Calculated properties

Task: estimate the PET-OMat-S (machine-learned potential) result for N substituting for S in RbTlS in P3m1 (1 in 9).
Answer: ΔE_sub 4.17 eV

Task: estimate the hybrid DFT (HSE06) result for sulfur replacing tellurium in CuAlSeTe in Cc, No. 9 (1 in 10) (remark: doubtful: it includes the strain energy of another functional's geometry).
Answer: ΔE_sub -0.74 eV

Q: What does DFT-LDA give for fluorine replacing oxygen in α-PbO2 in Pbcn, No. 60 (1 in 16) (remark: doubtful: it includes the strain energy of another functional's geometry)?
A: The ΔE_sub is -1.87 eV.

Task: estimate the r2SCAN+rVV10 result for magnesium replacing gold in NaAuO2 in Cmcm, No. 63 (1 in 8).
Answer: ΔE_sub -3.93 eV

Task: estimate the hybrid DFT (HSE06) result for Li substituting for Zn in Zn3Ga2Se6 in R3 (1 in 9) (remark: doubtful: it includes the strain energy of another functional's geometry).
Answer: ΔE_sub 0.71 eV

Q: What does MS1 give for Mo substituting for V in VSiSb in P4/nmm (1 in 8)?
A: The ΔE_sub is 0.34 eV.

Task: estimate the r2SCAN+SOC result for bismuth replacing titanium (next to 2 C and 4 N) in TiHfCN in Pmm2, No. 25 (1 in 8) (remark: doubtful: it includes the strain energy of another functional's geometry).
Answer: ΔE_sub 7.86 eV

Q: What does DFT (PBEsol) give for yttrium replacing lanthanum in LaRh2PtB in P2/m, No. 10 (1 in 6)?
A: The ΔE_sub is -0.52 eV.